AgCuTi [P3m1] by r2SCAN -> E_form 0.14 eV atom⁻¹
normal spinel magnesium aluminum oxide by AM05 (remark: doubtful: it includes the strain energy of another functional's geometry) -> E_form -2.97 eV atom⁻¹ [observed: formation enthalpy -3.4041 eV/atom (298.15 K, oxide melt solution calorimetry)]
ordered Cd0.5Zn0.5S0.5Se0.5 [P3m1] by MACE-MPA-0+D3(BJ) (machine-learned potential) -> E_form -0.69 eV atom⁻¹
Nb2TiC3 [P-3m1] by PBEsol -> E_form -0.75 eV atom⁻¹
SrGe4 [I4/mmm] by MACE-MPA-0 (machine-learned potential) -> E_form -0.21 eV atom⁻¹
GaAl2BN4 [I-42m] by PET-MAD-S 1.6+D3(BJ) (machine-learned potential) -> E_form -1.21 eV atom⁻¹
In2AlNAs2 [I-4m2] by PBEsol -> E_form -0.09 eV atom⁻¹
Li2CuAs [P6_3/mmc] by PET-OMAD-S (machine-learned potential) -> E_form -0.51 eV atom⁻¹
ZrPtSi [F-43m] by PET-OMAD-S (machine-learned potential) -> E_form -1.06 eV atom⁻¹
ZrWC2 [P-6m2] by PBEsol -> E_form -0.47 eV atom⁻¹
AuAg2In [P3m1] by SCAN (remark: doubtful: it includes the strain energy of another functional's geometry) -> E_form -0.01 eV atom⁻¹
ZrTaSi2 [R-3m] by PBE (remark: doubtful: it includes the strain energy of another functional's geometry) -> E_form -0.40 eV atom⁻¹
CsO3Br [R3m] by LAK -> E_form -0.83 eV atom⁻¹ [observed: formation enthalpy -374.5 kJ/mol, or -0.7763 eV/atom (single crystal, 298 K)]
GeIn [Pm-3m] by PET-OMAD-S (machine-learned potential) -> E_form 0.19 eV atom⁻¹
Ni3SnIn2 [P-6m2] by optB86b-vdW -> E_form -0.24 eV atom⁻¹
SrGa2 [P6/mmm] by r2SCAN+D3(BJ)-ATM -> E_form -0.61 eV atom⁻¹